Calculated properties

According to LAK on r²SCAN geometries, an In atom (neighbours O at 2.08, 2.09, 2.11, 2.17 and 2.28 Å; H at 2.02 Å; nearest metal Ga at 2.99 Å; 2.02 Å from the defect) at an O vacancy holding two H (charge +1; as two H on metals; the missing O was bonded to 3 In and 1 Zn; nearest metals Zn at 1.7 Å, In at 2.3 Å, In at 2.3 Å, In at 2.5 Å and Zn at 3.0 Å) in InGaZnO4 (amorphous) (remark: a learned potential made the glass; the structure isn't a minimum in HSE06; this form is never the stable one in HSE06) has a local s spin magnetization inside the PAW sphere of -0.004 electrons, a p-projected spin density integrated over the atomic PAW sphere of 0.003 electrons and a nd↑ − nd↓ in the atom's PAW sphere of 0.010 electrons.